Q: What does r²SCAN give for As substituting for Si at the Σ5 (210)[001] symmetric tilt grain boundary in fluorite NiSi2 (substituting for Si 1.3 Å from the boundary plane, one solute atom per 1.30 nm²) (remark: not checked against measurements)?
A: The E_seg relative to a substitutional site in bulk NiSi2 (negative if bound) is -0.45 eV.